{"formula": "tetragonal (P42/nmc) ZrO2:Ca with Ca at a cation-site fraction of 3.12% and compensating V_O at an O-site fraction of 1.56%", "case": "Zr31CaO63 SQS supercell, one configuration, matched to the polar phase's (001) plane at -1% biaxial strain, own lowest-energy orientation", "xc": "DFT-LDA", "remark": "the same calculation in r2SCAN+rVV10 missed its lab check", "average low-frequency dielectric constant at constant strain": 38.0, "static permittivity normal to the film at fixed strain, with its fourfold axis in the film's plane": 48.1, "minimum principal static dielectric constant (clamped, constant strain)": 21.1, "intermediate principal low-frequency dielectric constant at constant strain, ionic plus electronic": 43.9, "largest principal static dielectric constant at fixed strain": 48.9}
{"formula": "Sn-doped monoclinic ZrO2 (P21/c) with 3.12% of cation sites doped and uncompensated O vacancies on 3.12% of O sites", "case": "relaxed lattice parameters and positions (zero stress), one Zr31SnO62 SQS, no configurational averaging", "xc": "GGA-PBEsol", "remark": "not checked against measurements", "average low-frequency dielectric constant at constant strain": 20.9, "average ion-clamped dielectric constant ε∞": 5.59, "minimum principal static dielectric constant (clamped, constant strain)": 17.5, "intermediate principal low-frequency dielectric constant at constant strain, ionic plus electronic": 22.0, "largest principal static dielectric constant at fixed strain": 23.3}
{"formula": "perovskite SrTiO3 with 1 Ba for Sr in 8 formula units", "case": "stress-free, space group R3, pseudocubic axes a ≤ b ≤ c, single domain at 0 K and fixed strain", "xc": "GGA-PBEsol", "remark": "the same calculation in r2SCAN+rVV10 missed its lab check; a very soft mode makes the permittivity uncertain along one axis; functionals disagree over twofold along one direction; functionals disagree on how polar it is; the cell is polar, so this may be a frozen ferroelectric's response; its symmetry isn't settled; omits the quantum motion that keeps real SrTiO3 non-polar", "Tr(ε_static)/3": 231, "static εr (E ∥ a)": 231, "static relative permittivity along the b axis": 231, "static dielectric tensor component εcc": 231}
{"formula": "lanthanum and niobium co-doped HfO2, monoclinic P21/c polymorph, 12.5% and 12.5% of cation sites respectively", "case": "relaxed lattice parameters and positions (zero stress), one Hf24La4Nb4O64 SQS, no configurational averaging", "xc": "r2SCAN meta-GGA", "average low-frequency dielectric constant at constant strain": 22.2, "minimum principal static dielectric constant (clamped, constant strain)": 17.4, "intermediate principal low-frequency dielectric constant at constant strain, ionic plus electronic": 22.5, "largest principal static dielectric constant at fixed strain": 26.8}
{"formula": "Pca2₁ ZrO2 with 3.12% Mg on cation sites, compensated by vacancies on 1.56% of O sites", "case": "(111) thin film under +3% biaxial strain, one quasirandom Zr31MgO63 supercell", "xc": "GGA-PBEsol", "remark": "not checked against measurements; the polar phase is strongly distorted", "average low-frequency dielectric constant at constant strain": 34.5, "out-of-plane static dielectric constant at fixed strain": 36.9, "average ion-clamped dielectric constant ε∞": 5.40, "εa at fixed strain (static, long axis)": 22.7, "static dielectric constant along b at fixed strain": 38.3, "clamped static relative permittivity along the polar axis c": 42.5}
{"formula": "oxygen-deficient Sr-doped rutile TiO2 (2 Ti-site Sr and 2 O vacancies in 8 f.u.)", "case": "minimum-energy configuration among those tried, relaxed to σ = 0, SG P1, ideal rutile axes a ≤ b, one domain, 0 K, constant strain", "xc": "r²SCAN+rVV10 with PBEsol's Born charges and ε∞", "remark": "this method missed its lab check; the rutile cell is probably only metastable; the rutile cell is partly reconstructed; functionals give different forms of the rutile cell; undoped rutile TiO2 comes out much too soft", "Tr(ε_static)/3": 22.5, "static εr (E ∥ a)": 21.6, "static relative permittivity along the b axis": 21.4, "static dielectric tensor component εcc": 24.6}
{"formula": "SrHfO3 perovskite with 2 Nb on Hf sites and 1 strontium vacancy per 8 f.u.", "case": "minimum-energy configuration among those sampled, fully optimized, P1 symmetry, a ≤ b ≤ c in pseudocubic notation, monodomain, clamped-cell response at 0 K", "xc": "r²SCAN+rVV10 with PBEsol's Born charges and ε∞", "remark": "this method missed its lab check; the cell is polar, so this may be a frozen ferroelectric's response", "Tr(ε_static)/3": 41.6, "static εr (E ∥ a)": 41.2, "static relative permittivity along the b axis": 42.7, "static dielectric tensor component εcc": 40.8}
{"formula": "O-deficient, La-doped monoclinic Hf0.5Zr0.5O2 (P21/c), 6.25% of cation sites holding La and 1.56% of O sites empty for charge neutrality", "case": "Hf15Zr15La2O63 SQS supercell, one configuration, matched to the polar phase's (001) plane at +2% biaxial strain, own lowest-energy orientation", "xc": "r2SCAN meta-GGA", "remark": "not checked against measurements", "average low-frequency dielectric constant at constant strain": 20.0, "static permittivity normal to the film at fixed strain, with its long axis in the film's plane and its twofold axis in the film's plane": 22.9, "average ion-clamped dielectric constant ε∞": 4.66, "minimum principal static dielectric constant (clamped, constant strain)": 17.0, "intermediate principal low-frequency dielectric constant at constant strain, ionic plus electronic": 20.2, "largest principal static dielectric constant at fixed strain": 22.9}
{"formula": "monoclinic (P21/c) HfO2 with uncompensated vacancies on 6.25% of the O sites", "case": "stress-free, Hf32O60 cell", "xc": "GGA-PBEsol", "remark": "not checked against measurements", "average low-frequency dielectric constant at constant strain": 18.9, "average ion-clamped dielectric constant ε∞": 5.97, "minimum principal static dielectric constant (clamped, constant strain)": 15.0, "intermediate principal low-frequency dielectric constant at constant strain, ionic plus electronic": 19.7, "largest principal static dielectric constant at fixed strain": 21.9}
{"formula": "perovskite CaTiO3", "case": "(111) film at 0% biaxial strain, space group Pnma, pseudocubic axes a ≤ b ≤ c, single domain at 0 K and fixed strain", "xc": "DFT-LDA", "remark": "the same calculation in r2SCAN+rVV10 missed its lab check; functionals disagree over twofold along one direction; functionals disagree on whether it's polar; r2SCAN+rVV10 overestimates undoped CaTiO3's permittivity", "Tr(ε_static)/3": 243, "static εr perpendicular to the film surface": 201, "static εr (E ∥ a)": 145, "static relative permittivity along the b axis": 293, "static dielectric tensor component εcc": 293}
{"formula": "tetragonal (P42/nmc) ZrO2:Ag with Ag at a cation-site fraction of 6.25% and compensating V_O at an O-site fraction of 4.69%", "case": "relaxed lattice parameters and positions (zero stress), one Zr30Ag2O61 SQS, no configurational averaging", "xc": "r²SCAN+rVV10", "remark": "this method missed its lab check; functionals disagree widely", "average low-frequency dielectric constant at constant strain": 54.4, "minimum principal static dielectric constant (clamped, constant strain)": 21.6, "intermediate principal low-frequency dielectric constant at constant strain, ionic plus electronic": 49.1, "largest principal static dielectric constant at fixed strain": 92.5}
{"formula": "P21/c monoclinic phase of Hf0.5Zr0.5O2 with Ge dopants occupying 6.25% of cation sites", "case": "Hf15Zr15Ge2O64 SQS supercell, one configuration, matched to the polar phase's (111) plane at +2% biaxial strain, own lowest-energy orientation", "xc": "r2SCAN meta-GGA", "remark": "not checked against measurements", "average low-frequency dielectric constant at constant strain": 20.1, "ε⊥ at constant strain (long axis ≈55°, twofold axis ≈55° to the film normal, normal within the obtuse monoclinic angle)": 20.5, "average ion-clamped dielectric constant ε∞": 4.81, "minimum principal static dielectric constant (clamped, constant strain)": 16.6, "intermediate principal low-frequency dielectric constant at constant strain, ionic plus electronic": 21.3, "largest principal static dielectric constant at fixed strain": 22.5}
{"formula": "RP-structured Sr5Ti4O13", "case": "(001) film at -3% biaxial strain, space group Ccce, the ideal Ruddlesden-Popper cell's axes a ≤ b, single domain at 0 K and fixed strain", "xc": "DFT-LDA", "remark": "the same calculation in r2SCAN+rVV10 missed its lab check", "Tr(ε_static)/3": 69.2, "static εr perpendicular to the film surface": 82.0, "static εr (E ∥ a)": 62.8, "static relative permittivity along the b axis": 62.8, "static dielectric tensor component εcc": 82.0}
{"formula": "scandium and niobium co-doped HfO2, monoclinic P21/c polymorph, 6.25% and 6.25% of cation sites respectively", "case": "relaxed lattice parameters and positions (zero stress), one Hf28Sc2Nb2O64 SQS, no configurational averaging", "xc": "r2SCAN meta-GGA", "average low-frequency dielectric constant at constant strain": 18.6, "minimum principal static dielectric constant (clamped, constant strain)": 15.1, "intermediate principal low-frequency dielectric constant at constant strain, ionic plus electronic": 19.5, "largest principal static dielectric constant at fixed strain": 21.3}
{"formula": "monoclinic (P21/c) Hf0.5Zr0.5O2 with Y on 6.25% of the cation sites and compensating vacancies on 1.56% of the O sites", "case": "clamped to the polar phase's (001) plane at +1% biaxial strain, in its own lowest orientation, one quasi-random Hf15Zr15Y2O63 cell", "xc": "DFT-LDA", "remark": "not checked against measurements", "average low-frequency dielectric constant at constant strain": 18.5, "ε⊥ at constant strain (long axis ∥ film normal, twofold axis in the film plane)": 15.6, "average ion-clamped dielectric constant ε∞": 5.06, "minimum principal static dielectric constant (clamped, constant strain)": 15.4, "intermediate principal low-frequency dielectric constant at constant strain, ionic plus electronic": 19.7, "largest principal static dielectric constant at fixed strain": 20.5}
{"formula": "Pca2₁ Hf0.5Zr0.5O2 with 3.12% Mn on cation sites, compensated by vacancies on 1.56% of O sites", "case": "relaxed lattice parameters and positions (zero stress), one Zr16Hf15MnO63 SQS, no configurational averaging", "xc": "GGA-PBEsol", "average low-frequency dielectric constant at constant strain": 24.3, "εa at fixed strain (static, long axis)": 21.2, "static dielectric constant along b at fixed strain": 26.1, "clamped static relative permittivity along the polar axis c": 25.5}
{"formula": "perovskite-type BaTiO3", "case": "(110) film at -2% biaxial strain, space group Amm2, pseudocubic axes a ≤ b, single domain at 0 K and fixed strain", "xc": "DFT-LDA", "remark": "the same calculation in r2SCAN+rVV10 missed its lab check; the cell is polar, so this may be a frozen ferroelectric's response", "Tr(ε_static)/3": 92.5, "static εr perpendicular to the film surface": 64.7, "static εr (E ∥ a)": 72.1, "static relative permittivity along the b axis": 72.3, "static dielectric tensor component εcc": 133}
{"formula": "gallium- and fluorine-doped tetragonal ZrO2 (space group P42/nmc) with Ga on 3.12% of the cation sites and F on 1.56% of the anion sites", "case": "relaxed lattice parameters and positions (zero stress), one Zr31GaO63F SQS, no configurational averaging", "xc": "DFT-LDA", "remark": "the same calculation in r2SCAN+rVV10 missed its lab check", "average low-frequency dielectric constant at constant strain": 39.0, "minimum principal static dielectric constant (clamped, constant strain)": 20.5, "intermediate principal low-frequency dielectric constant at constant strain, ionic plus electronic": 47.4, "largest principal static dielectric constant at fixed strain": 49.2}
{"formula": "ZrO2 in the polar orthorhombic Pca2_1 structure with Gd replacing 6.25% and Ge replacing 3.12% of the cations, charge-balanced by vacancies on 1.56% of the O sites", "case": "relaxed lattice parameters and positions (zero stress), one Zr29Gd2GeO63 SQS, no configurational averaging", "xc": "r²SCAN+rVV10", "average low-frequency dielectric constant at constant strain": 27.3, "εa at fixed strain (static, long axis)": 21.8, "static dielectric constant along b at fixed strain": 28.0, "clamped static relative permittivity along the polar axis c": 32.2}
{"formula": "tetragonal polymorph of HfO2 (P42/nmc) with titanium replacing 6.25% of the host cations", "case": "Hf30Ti2O64 SQS supercell, one configuration, matched to the polar phase's (111) plane at -1% biaxial strain, own lowest-energy orientation", "xc": "DFT-LDA", "remark": "the same calculation in r2SCAN+rVV10 missed its lab check; the tetragonal cell is distorted, and is tetragonal only on average; linear only in small fields", "average low-frequency dielectric constant at constant strain": 35.3, "out-of-plane static permittivity at fixed strain, fourfold axis about 55° from the film normal": 32.3, "minimum principal static dielectric constant (clamped, constant strain)": 19.5, "intermediate principal low-frequency dielectric constant at constant strain, ionic plus electronic": 37.2, "largest principal static dielectric constant at fixed strain": 49.1}
{"formula": "La,Gd-codoped m-ZrO2 (P21/c), 6.25% La and 6.25% Gd per cation site, compensating V_O on 3.12% of O sites", "case": "relaxed lattice parameters and positions (zero stress), one Zr28La2Gd2O62 SQS, no configurational averaging", "xc": "HSE06 hybrid DFT", "average low-frequency dielectric constant at constant strain": 20.2, "minimum principal static dielectric constant (clamped, constant strain)": 17.5, "intermediate principal low-frequency dielectric constant at constant strain, ionic plus electronic": 20.7, "largest principal static dielectric constant at fixed strain": 22.4}
{"formula": "Pca2₁ HfO2 with 3.12% Mg on cation sites, compensated by vacancies on 1.56% of O sites", "case": "(001) thin film under -2% biaxial strain, one quasirandom Hf31MgO63 supercell", "xc": "GGA-PBEsol", "remark": "not checked against measurements", "average low-frequency dielectric constant at constant strain": 20.6, "out-of-plane static dielectric constant at fixed strain": 21.9, "average ion-clamped dielectric constant ε∞": 5.07, "εa at fixed strain (static, long axis)": 18.3, "static dielectric constant along b at fixed strain": 21.7, "clamped static relative permittivity along the polar axis c": 21.9}
{"formula": "rutile-type TiO2 with 2 Y and 1 Mo substituted on the Ti sublattice per 8-formula-unit cell", "case": "T = 0 K, single domain, strain fixed at the zero-stress geometry, most favorable configuration found, SG Imm2, ideal rutile cell axes, a ≤ b", "xc": "GGA-PBEsol", "remark": "the same calculation in r2SCAN+rVV10 missed its lab check; the cell is polar, so this may be a frozen ferroelectric's response; undoped rutile TiO2 comes out much too soft", "Tr(ε_static)/3": 42.7, "static εr (E ∥ a)": 46.1, "static relative permittivity along the b axis": 46.1, "static dielectric tensor component εcc": 35.9}
{"formula": "tetragonal-phase HfO2 (P42/nmc) with substitutional nitrogen on 3.12% of the anion sublattice and 1.56% of oxygen sites left empty as compensating vacancies", "case": "unstrained Hf32O61N2 supercell", "xc": "r²SCAN+rVV10", "remark": "this method missed its lab check; the tetragonal cell is distorted, and is tetragonal only on average; linear only in small fields; the atoms moved further after the cell was relaxed, which leaves some stress", "average low-frequency dielectric constant at constant strain": 49.0, "minimum principal static dielectric constant (clamped, constant strain)": 18.7, "intermediate principal low-frequency dielectric constant at constant strain, ionic plus electronic": 44.6, "largest principal static dielectric constant at fixed strain": 83.5}